First-principles data

Ag2 O6 Te1 Zr1 (R3, no. 146) / HSE / calculated minimum direct band gap 2.66 eV / calculated E_gap with SO coupling 2.56 eV / calculated density 6.20 g/cm^3 / energy relative to competing phases 28 meV atom⁻¹
Mo1 N6 Ti5 (C2/m, no. 12) / GGA-PBEsol / calculated density 6.20 g/cm^3 / energy relative to competing phases 30 meV atom⁻¹ / total density of states (TDOS) at EF 0.43 per eV per atom
Cl4 Cs2 F2 Mn1 (I4/mmm, no. 139), (101) slab / the study of adsorption in HSE06 (starting from r2SCAN's structures) / ΔE_ads(CO) at the HSE06 level -0.08 eV
CaGe2B2O8 (P-1), (100) surface / r2SCAN+rVV10 / surface energy σ 1.0 J/m²
Li24RuNb7O32 (R3m) / PBE0 / ΔHf -2.4 eV atom⁻¹
Hf1 Sb1 Zr1 (Pnma, no. 62), (210) slab / BEEF-vdW, on RPBE's structures / E_ads of CO (BEEF-vdW) -2.41 eV
Al1 V1 (Cmmm, no. 65) / r²SCAN / elongation of the equilibrium morphology 1.18 / particle flatness (Wulff model) 1.01 / proportion of the equilibrium particle surface occupied by the dominant facet type 69 % / average surface energy γ_avg of the Wulff particle 1.708 J/m² / E_f of a 5 nm nanoparticle -0.108 eV atom⁻¹ / sphericity of the Wulff shape 0.92
Ag3 Sb1 (Pmmn, no. 59), (012) slab / r²SCAN / E_vac − EF 4.2 eV
Cu1 In1 Si1 Te4 (I4̄, no. 82) / HSE06+D3 / ΔHf -0.2 eV atom⁻¹
As4 Ge1 Se8 (F4̄3m, no. 216) / r2SCAN+rVV10 / calculated minimum direct band gap 1.14 eV
scheelite-type neodymium arsenate / r²SCAN / rigidity modulus 64 GPa / elastic modulus (E) 169 GPa
Cd1 O1 Sr3 (P4/mmm, no. 123) / r²SCAN / bulk elastic modulus 38 GPa